1. NiBi₄ in P4/nbm, (101) facet, 9.0 Å slab: hybrid DFT (HSE06) (remark: doubtful: it includes the strain energy of another functional's geometry) surface energy per unit area 0.32 J/m2
2. SrIn5 in Cmmm, (100) surface, 4.7 Å film: DFT (r2SCAN) surface energy per unit area 0.54 J/m2
3. φ-AgIn₂, (100) facet, 10.2 Å slab: DFT (r2SCAN) surface energy per unit area 0.66 J/m2
4. Rh8Pd in I4/mmm, (100) surface, 8.0 Å film: WC (remark: doubtful: it includes the strain energy of another functional's geometry) surface energy per unit area 2.92 J/m2
5. Hf₂ZrNi in Pnma, (100) facet, 8.8 Å slab: BEEF-vdW (remark: doubtful: it includes the strain energy of another functional's geometry) surface energy per unit area 1.87 J/m2
6. Fe₃Ni₂ in Pmna, (100) facet, 8.0 Å slab: DFT (r2SCAN) surface energy per unit area 2.33 J/m2
7. Nb3WCN3 in P3m1, (11-20) surface, 5.9 Å film: r2SCAN+D3(BJ)-ATM surface energy per unit area 3.54 J/m2
8. Cd₂ZnSSe₂ in P3m1, (112̄0) facet, 8.3 Å slab: PET-OMat-S (machine-learned potential) surface energy per unit area 0.27 J/m2